Calculated properties

pristine RuAl (110) facet, Si atom (in H4NSi3; bonded to H and N, and to 2 Ru and 2 Al of the surface) of reacted trisilylamine (split into H4NSi3 (on Al and Ru) and 5 × H (on Ru)), surface coverage 1.00 nm⁻² | RPBE ΔSCF on r²SCAN+rVV10 geometries (remark: not checked against measurements; other products may be lower) | Si 2p3/2 binding energy plus the adsorbate-free surface's work function, minus the 2p3/2 binding energy of Si bonded to 3 H and N in gaseous SiH3(NSi2H6) -3.00 eV
amorphous oxide with a metal composition of In:Ga:Zn = 1:2:1, O atom (bonded to 1 In, 1 Ga and 2 Zn at 1.90 to 2.21 Å), non-defective cell, melt-quench realization 4 | r²SCAN (remark: such values missed their lab check; a learned potential made the glass) | ¹⁷O quadrupole coupling constant (C_Q) 2.69 MHz | electric field gradient asymmetry parameter 0.61
gas-phase reaction CH2CHCHCHCCH → CH2CCHCHCCH + H | RPBE//PBE0-D3(BJ) | enthalpy of reaction at 298 K 360.1 kJ mol⁻¹
Ge dangling bond backed by two Si and one Ge near the interface of SiO2 on relaxed Si0.5Ge0.5(001), 1.4 Å into the Si0.5Ge0.5 from interface 1, total charge 0, reaction: Ge• + H2 → Ge-H + H | LC-ωPBE (remark: one path at one site in one model; the released atom ends up bonded, not free; an end point may not be fully relaxed; the same calculation in HSE06 missed its lab check) | ΔE_IS vs. DB⁰ + H2(g) 0.25 eV | energy at the top of the minimum-energy path relative to the unreacted neutral dangling bond and isolated H2 1.51 eV | E_FS relative to neutral DB + H2(g) 0.58 eV | reaction energy from isolated reactants to isolated products 1.29 eV
SiMe3(OEt) adsorbed on bare RuO2(110), coverage 0.85 per nm², intact | r²SCAN+rVV10 (remark: the slab's magnetism is unchecked; the slab's magnetism is probably much exaggerated) | net atoms-in-molecules (Bader) charge on the adsorbate 0.23 e | change in work function on adsorption (ΔΦ) -1.27 eV | unsigned net spin moment of the adsorbate by Hirshfeld population analysis 0.01 μB
CoH/CoSi2(111) (Si-terminated) | rev-vdW-DF2 | nearest surface Si distance from adsorbate Co 2.19 angstrom | nearest-neighbour distance from adsorbate Co to surface Co 2.44 angstrom | nearest surface Co distance from adsorbate H 1.71 angstrom | d(Co–H) in the adsorbate 1.63 angstrom
low-density amorphous structure of InGaZnO4 at 5.53 grams per cubic centimetre, O atom (bonded to 1 In, 1 Ga and 2 Zn; 2.99 Å from the defect) at interstitial H (charge -1; as H on metal; nearest metals Ga at 1.6 Å, Zn at 2.0 Å, Ga at 2.6 Å, Zn at 3.1 Å and In at 3.2 Å) | HSE06 on r²SCAN geometries (remark: such values missed their lab check; a learned potential made the glass; usually not the lowest form at this charge; the sign means little, as η is near 1) | ¹⁷O quadrupole coupling constant (C_Q) 3.42 MHz
t-phase Hf0.5Zr0.5O2 (P42/nmc) with 6.25% Fe (cation-site basis) and 1.56% compensating O vacancies (O-site basis), fully relaxed, single Hf15Zr15Fe2O63 SQS | r²SCAN (remark: not checked against measurements) | computed energy gap (counting any defect levels) 2.24 eV
fluorinated (-111)-oriented slab of monoclinic HfO2 with 18.3 × 10¹⁴ fluorine atoms per cm², reaction Hf* + 4 F* + 2 H2(g) → Hf vacancy + HfH2F2(g) + 2 HF(g) at a top Hf atom (originally bonded to already come out onto the surface, 6.3 Å from its site, and has 6 F), on a reconstructed surface, cell area 1.31 nm² | ωB97M-V//r²SCAN+rVV10 (remark: r2SCAN+rVV10 missed its lab check on which materials etch; the surface has many rebuilt forms, and lower ones may exist; the surface is metastable, as it has a lower form) | overall reaction energy per removed atom 7.14 eV
gaseous GeCl2(SMe2)⁺, doublet, cation of: dichloro(dimethyl sulfide)germanium | ωB97X-D3(BJ) | Ge partial atomic charge (Hirshfeld) 0.45 e | Hirshfeld net atomic charge on each chlorine -0.03 e | Hirshfeld charge on the dimethyl sulfide ligand 0.60 e | Hirshfeld spin population on the Ge atom 0.59 | lowest Hirshfeld spin population (N_α − N_β) on one Cl atom 0.13 | maximum Hirshfeld spin population on a single Cl atom 0.14
ZrO2:Sc (Pca2₁, 6.25% cation-site substitution, 1.56% of O sites vacant for charge balance), biaxially strained (-2%) (001) film, single Zr30Sc2O63 SQS, coherent polarization reversal through the tetragonal structure | HSE06 on r²SCAN+rVV10 geometries | computed energy gap (at the transition state) 5.36 eV
β-phase ZrF4(100), reaction Zr* + 4 F* + 3 HI(g) → Zr vacancy + ZrFI3(g) + 3 HF(g) at a top Zr atom (originally bonded to 6 F), surface unit cell of 1.54 nm² | ωB97M-V//r²SCAN+rVV10 (remark: r2SCAN+rVV10 missed its lab check on which materials etch) | overall reaction energy per removed atom 4.55 eV
cubic Ag (space group Fm-3m), freestanding 1.42 nm (111) film, thickness 6 ML, temperature 300 K, current direction [10-1], resolved by atomic-sphere weights | r²SCAN | relative contribution of atomic layer 1 from the top to the ballistic conductance 16.8 % | relative contribution of atomic layer 2 from the top to the ballistic conductance 16.5 % | relative contribution of atomic layer 3 from the top to the ballistic conductance 16.8 %
reaction Ta((CH3)3CN)(N(CH3)2)3* + H* → Ta((CH3)3CN)(N(CH3)2)2* + HN(CH3)2* on Al-terminated Al3Ta(110) | RPBE//rev-vdW-DF2 (remark: this method puts whole depositions too far uphill) | reaction energy relative to isolated adsorbed species, without coadsorbate interactions -1.23 eV
amorphous SiO2 with 4.1 OH per nm², reacted C2H4 (inserted into a surface Si-O bond), coverage 0.69 per nm² | r²SCAN on r²SCAN+rVV10 geometries (remark: one small patch, and a learned potential made the glass; the surface is metastable, as it has a lower form; other products may be lower) | ΔE_vac (adsorbate-covered minus adsorbate-free surface) -0.33 eV
CH3C(CH3)NH(ads) on Rh(111) | rev-vdW-DF2 (remark: this method missed its lab check on binding energies) | adsorption Gibbs free energy ΔG_ads(T, p) at T = 200 °C and p = 10 Pa, harmonic approximation -0.22 eV | adsorption Gibbs free energy ΔG_ads(T, p) at T = 300 °C and p = 10 Pa, harmonic approximation 0.07 eV | adsorption Gibbs free energy ΔG_ads(T, p) at T = 400 °C and p = 10 Pa, harmonic approximation 0.35 eV
TiO2 in the rutile structure with Sb on 1 of the Ti sites and N on 1 of the O sites in 8 formula units, lowest-energy ordering found, stress-free Imm2 structure | r²SCAN+rVV10 (remark: not checked against measurements) | oxygen character of the valence-band-edge states 0.71 | nitrogen character of the valence-band-edge states 0.20 | titanium character of the valence-band-edge states 0.08 | Ti contribution to the conduction band minimum 0.82 | O contribution to the conduction band minimum 0.11 | Sb contribution to the conduction band minimum 0.07
amorphous oxide of In and Zn in the atomic ratio 1:3, O atom (bonded to 1 In and 2 Zn; to 2 In and 2 Zn without the defect; 2.83 Å from the defect) at an O vacancy (charge +2; the missing O was bonded to 4 Zn; nearest metals Zn at 2.4 Å, Zn at 2.5 Å, Zn at 2.6 Å, Zn at 2.6 Å and Zn at 3.3 Å) | r²SCAN (remark: not checked against measurements; a learned potential made the glass; includes a lasting rearrangement of the glass; without the cell's charged background, about 0.2 eV higher per unit of positive charge; with the core hole its sign may differ) | initial-state oxygen 1s core-electron binding energy minus its mean value in the film without defects -0.01 eV | O 1s binding energy shift in the initial-state approximation, relative to the same atom without the defect -0.08 eV
aluminum nitride (AlN), Se dopant on a N site (Se_N), direction-averaged, q = +1, n_def = 1e20 cm⁻³, carrier-phonon scattering not included | HSE06 (partly with r²SCAN force constants) + T-matrix and Boltzmann transport (remark: the same calculation in r2SCAN missed its lab check on dopants that give free carriers; the defect's scattering is probably a little low) | thermal conductivity (lattice part, 200 K) 186 W m-1 K-1 | thermal conductivity (lattice part, 400 K) 104 W m-1 K-1 | thermal conductivity (lattice part, 600 K) 75.3 W m-1 K-1
amorphous oxide of Ga and Zn in the atomic ratio 5:1, O atom (bonded to 3 Ga; 3.40 Å from the defect) at interstitial H (charge -1; as H on metal; nearest metals Ga at 1.5 Å, Ga at 2.0 Å, Ga at 3.2 Å, Zn at 3.3 Å and Ga at 3.6 Å) | HSE06 on r²SCAN geometries (remark: such values missed their lab check; a learned potential made the glass; usually not the lowest form at this charge; includes a lasting rearrangement of the glass) | ¹⁷O quadrupole coupling constant (C_Q) 4.09 MHz
gaseous [(CuCl)2]⁻, doublet, rearranged, anion of: copper monochloride dimer | ωB97X-D3(BJ) | lowest Hirshfeld spin population (N_α − N_β) on one Cl atom 0.01 | maximum Hirshfeld spin population on a single Cl atom 0.07
the gas-phase reaction BH2(NiPr2) → BH2(NHiPr) + propene | CCSD(T)//PBE0-D3(BJ) (remark: not checked against measurements) | ΔH^‡(298 K), single step 351.7 kJ mol⁻¹
C (space group Fd-3m), in biaxial tension in (100), equal strains in the plane, free along its normal | RPBE | average biaxial true stress at 0.8% equibiaxial strain 8.68 GPa | average biaxial true stress at 2% equibiaxial strain 20.7 GPa | average biaxial true stress at 4% equibiaxial strain 38.4 GPa | average biaxial true stress at 6% equibiaxial strain 53.4 GPa | average biaxial true stress at 8% equibiaxial strain 65.9 GPa | average biaxial true stress at 10% equibiaxial strain 76.3 GPa
the gas-phase ion-pair formation e⁻ + RhMeCl → RhCl⁻ + CH3⁺ + e⁻ | PBE0-D3(BJ)//ωB97X-D3(BJ) (remark: not checked against measurements) | thermochemical onset at 0 K 10.62 eV